[r2SCAN+U] Bi2CoO6Ti (space group P21/c, no. 14): separation of the two highest valence bands in the VBM spin channel = 0.10 eV
[DFT (r2SCAN)] BaO6RuTe (space group P312, no. 149): separation of the two highest valence bands in the VBM spin channel = 0.63 eV
[DFT (r2SCAN)] Li3MnH7 (space group Cm): separation of the two highest valence bands in the VBM spin channel = 0.70 eV
[r2SCAN+U] inverse spinel nickel aluminate (space group P4122, no. 91): separation of the two highest valence bands in the VBM spin channel = 0.00 eV
[DFT (r2SCAN)] AmBa2CdO6 (space group Fm-3m, no. 225): separation of the two highest valence bands in the VBM spin channel = 0.00 eV
[DFT (r2SCAN)] Cu2O(SO4) (copper oxysulfate) (space group Pnnm, no. 58): separation of the two highest valence bands in the VBM spin channel = 0.00 eV
[r2SCAN+U+rVV10] Fe2I8Sr (space group C2/m, no. 12): separation of the two highest valence bands in the VBM spin channel = 0.02 eV
[r2SCAN+U] Mn3O4Rb2 (space group C2/c, no. 15): separation of the two highest valence bands in the VBM spin channel = 0.00 eV